Calculated properties

Al1 Pb1 Pt6 (space group No. 123) | optB88-vdW | theoretical band gap 0.00 eV